First-principles data

Q: What does DFT-HSE06 give for Ti7BiGa4N4 (space group Cm) (close pair)?
A: The density of states within about 0.4 eV of the Fermi level is 0.333 states/eV per atom.

Task: estimate the DFT-HSE06 result for Al_Ge in FeGaGe (space group No. 70) (1/12 substitution).
Answer: density of states within about 0.4 eV of the Fermi level 0.300 states/eV per atom, spin polarisation near the Fermi level -6.09 %, net spin moment of the cell 21.76 μB and largest spin moment on one atom 2.341 μB